Y3Au7Ga4 (P-1), Hg incorporated on the Ga sublattice (Hg_Ga) (5-fold site), 1 in 8; r²SCAN+D3(BJ); density of states within about 0.4 eV of the Fermi level 0.453 states/eV per atom
TaAsTe (001) (Immm), 6.4 Å film; GGA-PBEsol (remark: doubtful); density of states within about 0.2 eV of the Fermi level 0.633 states/eV per atom